Calculated properties

Task: estimate the rev-vdW-DF2 result for substitutional Cu on the Si site 4.5 Å below the Mo/Si-terminated (110) surface of tetragonal MoSi₂ (remark: this method missed its lab check on pure metals; run without spin, though it may be magnetic).
Answer: Cu_Si defect formation energy with chemical potentials from solid Cu and solid Si 1.71 eV